Computed values

compound & space group & case & method & remark & result \\
\hline
NH adsorbed on Rh(111) & - & - & rev-vdW-DF2 & - & Bader net charge Q_ads -0.49 e; work function change upon adsorption at one adsorbate per 1.01 nm² -0.33 eV; harmonic ν_max of the adsorbate 3350 cm-1 \\
a free-standing (001) film of 6 cation layers cut from antipolar orthorhombic (Pbca) HfO2 & - & indexed on a 10.0 × 5.2 × 5.0 Å cell, bare & PBEsol on r2SCAN+rVV10 geometries & not checked against measurements & surface formation energy (mean of both faces) 1.8 J m⁻²; total energy relative to the bulk m-phase (P21/c) 521.2 meV per cation; energy of the parent bulk crystal relative to the bulk monoclinic (P21/c) phase 42.3 meV per cation; absolute vacuum-level difference between the two surfaces 0.00 eV \\
aqueous cleavage of the Sn-O bond of Sn(CH3)(OH)2-OSn(OH)2CH3 (a cluster model of a tin-oxo resist) by H2PO4⁻ & - & 1 M etchant, 3 more waters treated explicitly, bond from the metal to the incoming group forms first & r2SCAN-D4/SMD//B3LYP-D4 & this method missed its lab check; the vibrations don't confirm a saddle; includes the metal's uptake of water; the metal may hold too few waters; forms with a further bridge, which can be much lower, were left out & free energy of the Sn–O bond-forming transition state TS1 relative to the isolated reactants at 25 °C -12.0 kJ mol⁻¹ \\
amorphous Al2O3 with 7.2 OH per nm² & - & inhibitor layer of CF3C2H4SH (bound by CF3C2H4SH + OH* → C3H4SF3* + H2O), 1.11 nm² cell & ωB97M-V//r2SCAN+rVV10 & r2SCAN+rVV10 missed its lab check on layers' densities and losses; one patch of a glass that a learned potential made; the full layer is unfavourable at 200 °C and 100 Pa; the slab has a lower form & ΔE_rxn per added molecule, 1.8 → 2.7 nm⁻² 0.17 eV; ΔE_rxn per added molecule, 2.7 → 3.6 nm⁻² 0.42 eV \\
the gas-phase dissociative ionization e⁻ + MoOCl(NEt2) → MoO(NEt2) + Cl⁺ + 2 e⁻ & - & - & B2GP-PLYP-D3(BJ)//ωB97X-D3(BJ) & not checked against measurements; a ground state's spin is unsure & thermochemical threshold at 0 K 17.39 eV \\
interstitial H near the interface of SiO2 on the polar faces of 4H-SiC & - & 4.7 Å into the 4H-SiC from interface 2, the C face, (000-1), of 4H-SiC against SiO2, bonded to 1 C + 1 Si at charge +1, bonded to 3 Si at charge -1 & TASK & one site in one model; a metastable level in HSE06; the same calculation in HSE06 missed its lab check & +1/0 trap level above the valence band edge of 4H-SiC 2.21 eV; 0/-1 trap level above the valence band edge of 4H-SiC 0.77 eV \\
acetone adsorbed on α-cristobalite SiO2(101) with 2.4 OSiMe3 and 2.4 OH per nm² & - & coverage 0.61 per nm², intact & rev-vdW-DF2//r2SCAN+rVV10 & not checked against measurements; distant slab atoms move, so it may depend on the cell's size; one of several forms of this termination; at best metastable, as a reacted form is lower in r2SCAN+rVV10 & energy of adsorption, negative when adsorption is favorable -0.60 eV \\
OH-terminated a-InGaZnO4 (rearranged) after substitution of Cl for 6.9 OH per nm² & - & reaction OH(surface) + 1/2 Cl2(g) → Cl(surface) + 1/2 O2(g) + 1/2 H2(g), 1.16 nm^2 surface supercell & RPBE//r2SCAN+rVV10 & not checked against measurements; a rebuilt layer, which a real surface needn't reach; one patch of a glass that a learned potential made & coverage-averaged reaction energy, 0 → this coverage 1.17 eV \\
CH3N(CH)CH3 adsorbed on Ru(0001) & - & - & rev-vdW-DF2 & some starts fell apart, so it may be short-lived & Bader net charge Q_ads -0.32 e; work function change upon adsorption at one adsorbate per 1.02 nm² -0.93 eV; harmonic ν_max of the adsorbate 3021 cm-1 \\
gaseous Sn(allyl)2 & - & name: bis(allyl)tin & ωB97M-V without VV10//ωB97X-D3(BJ) & not checked against measurements & average static electronic dipole polarizability 18.2 Å^3 \\
gaseous Sn(OH)3 & - & name: trihydroxotin & binary-encounter-Bethe (BEB) theory on Hartree-Fock orbitals with an ωB97M-V threshold & not checked against measurements & σ_ion (total, electron impact, 10 eV) 0.0753 Å²; σ_ion (total, electron impact, 12 eV) 0.248 Å²; σ_ion (total, electron impact, 15 eV) 0.760 Å²; σ_ion (total, electron impact, 20 eV) 2.40 Å²; σ_ion (total, electron impact, 30 eV) 5.10 Å²; σ_ion (total, electron impact, 50 eV) 7.56 Å² \\
the aqueous cleavage of the Ge-Cl bond of Ge(OH)3-Cl by F⁻ & - & 3 further explicit waters, etchant at 1 mol/L, associative path & ωB97M-V/C-PCM//B3LYP-D4 & this method missed its lab check & ΔG‡ at 25 °C (maximum rise in G from the reactants or any prior minimum) 9.3 kJ mol⁻¹; per-bond log10 TST rate (rate in s⁻¹) for 1 M etchant at T = 25 °C 11.2 \\
the reaction cyclo[CCCCHCHCH]* → CCHCHCHCC* on Si-terminated tetragonal WSi2(112) & - & - & harmonic transition-state theory on rev-vdW-DF2 & this method missed its lab check on barriers; the barrier may be too low, as DFT didn't follow the whole path & log10 of the forward rate constant in s⁻¹ at 200 °C -16.5; log10 of the forward rate constant in s⁻¹ at 300 °C -11.2; log10 of the forward rate constant in s⁻¹ at 400 °C -7.5; lg(k_rev/s⁻¹) at 300 °C -4.3 \\
beta-Si3N4 & P63/m, hexagonal & B–B defect pair (BSi–BSi), charge -1, spin 1/2, about Cs symmetry, nucleus: N with 1 B at 1.60 Å and 2 Si at 1.73 Å, 2.7 Å from the atom with the most spin, mean of 2 alike & r2SCAN on HSE06 geometries & - & CQ(¹⁴N) -2.58 MHz; net spin within the atom's Voronoi cell 0.017 electrons \\
clean Si(001)-2×1 & - & band of the Si-P stretch of PH2 bonded to Si (mixed with the motion of the slab's own bonds; one mode per cell) at the reacting site after the step PH3(g) → PH2* + H* (at the two atoms of one dimer (bare Si and bare Si)), 2.4 nm² cell & rev-vdW-DF2 & the product may have lower forms & average interatomic distance in the bonds that stretch 2.286 Å \\
bare Co(0001) & - & intact adsorbed SiMe3Cl, coverage 1.19 per nm² & r2SCAN on r2SCAN+rVV10 geometries & at best metastable, as a reacted form is lower & work function with the adsorbate present 3.94 eV \\